First-principles data

* orthorhombic Sr2Si: LAK net moment 0.00 μB/atom
* K2TlBi [Fm-3m]: r2SCAN+rVV10 net moment 0.00 μB/atom
* wurtzstannite Cu2ZnSiSe4: r2SCAN+rVV10 net moment 0.00 μB/atom
* LuAl2B6 [Immm]: PBE net moment 0.00 μB/atom
* NiPt5Ga2 [I4/mmm]: r²SCAN net moment 0.16 μB/atom
* Rb2ZnSiS4 [C2]: r2SCAN+rVV10 net moment 0.00 μB/atom
* Ar2BiMoF6 [Fm-3m]: r2SCAN+U (remark: the magnetic order is undecided) net moment 0.00 μB/atom
* Na2Ga2O(BO3)2 [P-31c]: r²SCAN net moment 0.00 μB/atom